First-principles data

We ran r²SCAN+U on monoclinic BaCoWO₆ (No. 5) and found that its average electron effective mass is 15.00 m0.

When trigonal HgAsP (No. 156) is calculated with r²SCAN+rVV10, the average electron effective mass is 0.17 m0.

When cubic LaFeF₆ (No. 225) is calculated with r²SCAN+U, the average electron effective mass is 31.00 m0.

When trigonal Fr₃ICl₂ (No. 164) is calculated with r²SCAN+rVV10, the average electron effective mass is 0.35 m0.

We ran DFT-r2SCAN on β-sodium aluminum hexahydride (No. 225) and found that its average electron effective mass is 0.43 m0.

We ran r²SCAN+U+rVV10 on monoclinic SrPb₂MnBr₈ (No. 10) and found that its average electron effective mass is 1.20 m0.

When monoclinic copper silver selenide (AgCuSe) (No. 8) is calculated with r²SCAN+rVV10, the average electron effective mass is 0.33 m0.

We ran r²SCAN+rVV10 on monoclinic Cu₂HfS₃ (No. 11) and found that its average electron effective mass is 0.74 m0.

We ran DFT-r2SCAN on orthorhombic K₂CdPb (No. 63) and found that its average electron effective mass is 0.49 m0.

When monoclinic EuMnI₄ (No. 10) is calculated with r²SCAN+U+rVV10, the average electron effective mass is 0.83 m0.

We ran DFT-r2SCAN on Y3NS3 (P21/c) and found that its average electron effective mass is 1.30 m0.

We ran DFT-r2SCAN on cubic NaSrIrH₆ (No. 216) and found that its average electron effective mass is 0.54 m0.

When triclinic yttrium pentaphosphate (YP₅O₁₄) (No. 1) is calculated with DFT-r2SCAN, the average electron effective mass is 0.56 m0.

When tetragonal Rb₂TcI₄Br₂ (No. 139) is calculated with r²SCAN+rVV10, the average electron effective mass is 2.50 m0.

We ran DFT-r2SCAN on rhombohedral Ac₆CmO₁₂ (No. 148) and found that its average electron effective mass is 3.90 m0.

When tetragonal AgAuGa₂Se₄ (No. 82) is calculated with r²SCAN+rVV10, the average electron effective mass is 0.06 m0.